[r2SCAN] Zn2MgK2Se4 (space group C2/m) (remark: doubtful): hole eff. mass (directional harmonic avg.) = 1.026 m_0
[HSE06] SrRh2As2 (space group I4/mmm), +3.6% uniaxial strain along [001], other dimensions held: DOS within ~0.2 eV of E_F = 0.369 states/eV per atom, strain energy = 7.417 meV per atom, σ (uniaxial, tension positive) = 3.285 GPa
[r2SCAN] ordered Al0.6Ga0.4Sb0.4As0.6 (space group Cm), -1% isotropic strain within the (001) plane (remark: without LO-TO splitting): top zone-centre optical mode = 361 cm⁻¹
[r2SCAN] InNi6V (space group P4/mmm) (remark: doubtful): phonon-limited basal-plane resistivity at room temperature = 16.40 μΩ cm, 300 K lattice-scattering resistivity along c = 15.85 μΩ cm, λ_e-ph = 0.051, electronic MFP λ_e (T = 300 K) = 32.61 nm
[HSE06] CuAl2Se3I (space group Cm), at 2 GPa: calculated smallest direct gap = 2.483 eV
[PET-OMat-S (machine-learned potential)] Ag2Zn2Ca (space group I4/mmm): E_form = -0.2 eV atom⁻¹
[LDA] PtSn2Se6 (space group P-31m): cell volume per atom = 23 A^3/atom
[PBEsol] ZnSbAs2 (space group Cm) (remark: doubtful): mean Fermi speed = 7.407 10⁵ m/s
[HSE06] Ti2Nb2CN3 (space group Pm), using the Nb2W2CN3 cell parameters: calculated E_gap = 0.0 eV
[r2SCAN] ordered Ba1.5Sr0.5GeTe4 (space group Pm): lowest zone-center optical phonon frequency (negative if imaginary) = -33.90 cm⁻¹
[PBEsol] CuTiY (space group P4/nmm): elastic constant C44 = 34.89 GPa, Voigt-Reuss-Hill Poisson ratio ν_VRH = 0.328, isotropic aggregate V_P = 4.804 km/s, polycrystalline transverse sound velocity = 2.430 km/s, elastic-constant Debye temperature T_D = 301.1 K
[HSE12s] PdPtSc2 (space group P4/mmm): compression modulus = 130 GPa
[PET-OMat-S (machine-learned potential)] PbHgSe2 (space group Pmc2_1): lowest zone-center optical phonon frequency (negative if imaginary) = 14.10 cm⁻¹
[PET-OMAD-S (machine-learned potential)] LiScSe2 (space group P-3m1) (remark: without LO-TO splitting): top zone-centre optical mode = 368 cm⁻¹
[rev-vdW-DF2] Na3Tl2Br5 (space group C2/m): calculated E_gap = 3.4 eV
[HSE06] Ag3ScAs2O8 (space group C2/m), +2% [010] uniaxial strain: calculated smallest direct gap = 2.857 eV
[AM05] TlNa2PO4 (space group I-42m): elastic constant C33 = 49.73 GPa, elastic constant C44 = 7.94 GPa, Voigt-Reuss-Hill Poisson ratio ν_VRH = 0.374, isotropic aggregate V_P = 3.744 km/s, polycrystalline transverse sound velocity = 1.680 km/s, elastic-constant Debye temperature T_D = 230.3 K
[PET-OMAD-S (machine-learned potential)] MgSnTe2 (space group R-3m): cell volume per atom = 28 A^3/atom
[HSE06] PbK2GeBr6 (space group R3), under 3 GPa: calculated smallest direct gap = 2.471 eV
[LDA] Al6AgCuNi4 (space group C2/m) (remark: doubtful: it includes the strain energy of another functional's geometry): E_form = -0.5 eV atom⁻¹
[PBEsol] CdZnBaO3 (space group Imm2): largest normal-mode wavenumber at the simulation cell's Brillouin-zone center = 542.8 cm⁻¹, enthalpy of mixing ΔH_mix from the Immm end members BaZn2O3 and BaCd2O3 = 22.33 meV per atom
[OFR2] Al3Cu4Ir (space group P3m1): cell volume per atom = 13 A^3/atom
[PBEsol] LaLiS2 (space group R-3m): calculated E_gap = 2.0 eV
[r2SCAN] ordered Sn0.25Ge0.75S2 (space group C2): average high-frequency dielectric constant = 5.254, direction-averaged n(0) = 2.292
[PBEsol] CoNiB2 (space group Amm2): polycrystalline transverse sound velocity = 4.303 km/s, elastic-constant Debye temperature T_D = 724.7 K
[HSE06] Mg5S3Se2 (space group Cm), -2.4% biaxial strain in the (001) plane: calculated E_gap = 3.8 eV
[r2SCAN+rVV10] SnWS3Se (space group P3m1): lowest zone-center optical phonon frequency (negative if imaginary) = 24.99 cm⁻¹
[r2SCAN+D3(BJ)] ordered AuBr0.5I0.5 (space group P-42_1m), under 2 GPa (remark: without LO-TO splitting): top zone-centre optical mode = 237 cm⁻¹
[r2SCAN] MoMgSrBaO6 (space group F-43m), under 5 GPa (remark: without LO-TO splitting): top zone-centre optical mode = 837 cm⁻¹
[PBEsol] WCaSrBaO6 (space group I-4): average high-frequency dielectric constant = 4.498, direction-averaged n(0) = 2.121, refractive index difference n_e − n_o = 0.023
[MACE-MPA-0 (machine-learned potential)] ordered Hf0.5Zr0.5TiAs (space group I4mm): elastic constant C44 = 81.72 GPa, Voigt-Reuss-Hill Poisson ratio ν_VRH = 0.288, isotropic aggregate V_P = 5.684 km/s, polycrystalline transverse sound velocity = 3.103 km/s, elastic-constant Debye temperature T_D = 398.1 K
[rVV10] Zr3SSeTe4 (space group P3m1): cell volume per atom = 29 A^3/atom